We ran DFT-PBEsol on C4 Hf3 V1 [Pm3̄m] and found that its near-Fermi-level density of states (DOS, window half-width ≈ 0.2 eV) is 0.329 states/eV per atom, its arithmetic mean of the Voigt and Reuss shear moduli is 188.7 GPa, its isotropic Young's modulus in the Voigt–Reuss–Hill (VRH) scheme is 455.7 GPa, its elastic stiffness constant C11 is 555.4 GPa, its elastic stiffness constant C12 is 111.8 GPa and its elastic stiffness constant C44 is 169.4 GPa.
We ran PBE+D3 on Ga1 In1 S2 [R3m] and found that its elastic stiffness constant C13 is 13.08 GPa, its elastic stiffness constant C33 is 36.75 GPa and its elastic stiffness constant C44 is 11.31 GPa.